orthorhombic Cu2Ho2O5 [Pna21, orthorhombic] / r²SCAN / electron mass (along b) 5.2 m_e / electron mass (along a) 8.5 m_e
RbTl2HoCl6 [R3] / r²SCAN+rVV10 / electron mass (in the ab plane) 1.5 m_e / electron mass (along c) 0.75 m_e
monoclinic HN3 [Cc, monoclinic] / r²SCAN+rVV10 / electron mass (along b) 3.2 m_e / electron mass (along a) 3.3 m_e
MgInVO4 [P4122] / r²SCAN+U / electron mass (in the ab plane) 0.50 m_e / electron mass (along c) 0.47 m_e